DFT results

Calculations on Y3AsSe2 (C2/m) with DFT-LDA yield a calculated Eg of 0.0 eV.
Calculations on BiAlNb6 (Pm-3) (lattice parameters set to Nb6InBi values) with vdW-DF3-opt1 yield a calculated Eg of 0.0 eV.
Calculations on ScSbS2 (P1) with DFT (PBEsol) yield a calculated Eg of 0.6 eV.
With HSEsol, we obtain for Zn3Cu2Mg (Cmmm) a calculated Eg of 0.0 eV.